When HgPb6Se7 in I4/mmm is calculated with optB88-vdW, the enthalpy of formation is -0.54 eV/atom.
We ran DFT (LDA) on NbTiGeC in P-6m2 and found that its DOS within ~0.2 eV of EF is 0.559 states/eV per atom.
We ran DFT-r2SCAN on InZnPdBa in R3m and found that its enthalpy of formation is -0.53 eV/atom.
We ran SevenNet-0 (machine-learned potential) on Sn4Au2Pd in R-3m (remark: doubtful: it relaxed to a cell whose proportions differ from the given one's by over 8%) and found that its C44 is 12.34 GPa, its VRH Poisson's ratio is 0.439, its speed of sound (longitudinal, polycrystalline) is 2.789 km/s, its transverse sound velocity vt of the polycrystalline aggregate is 0.920 km/s and its θD from the mean sound velocity is 108.2 K.
We ran DFT-r2SCAN on GaAlAs2 in P3m1 (+1% biaxial strain in the (0001) plane) and found that its strain along the (0001) plane normal is -0.374 %.
We ran DFT-HSE06 on Pd3PtMo2 in Pmm2 and found that its DOS within ~0.2 eV of EF is 0.495 states/eV per atom.
We ran DFT-PBEsol on YCo2Ge2 in I4/mmm (-1.5% biaxial strain in the (001) plane) and found that its DOS within ~0.2 eV of EF is 0.536 states/eV per atom, its ΔE vs. the undeformed cell is 4.608 meV/atom and its avg. in-plane stress (+ = tension) is -3.614 GPa.
When SbSCl in P3m1 is calculated with r2SCAN+D3(BJ), the atomic volume is 26.3 Å³ per atom.